rev-vdW-DF2 gives the surface reaction MoCl4(ads) + SiCl3(ads) → MoCl3(ads) + SiCl4(ads) on Si-terminated Mo3Si(110) (remark: further bonds break past the saddle) a r(Mo···Cl) of the scissile bond in the transition structure of 2.57 Å, a r(Cl···Si) of the newly forming bond in the transition structure of 2.58 Å, a TS imaginary mode frequency with a frozen slab (absolute value) of 156 cm^-1, a q_ads(TS), net Bader charge of -1.77 e and a zero-point vibrational energy correction to the forward reaction barrier of -0.02 eV.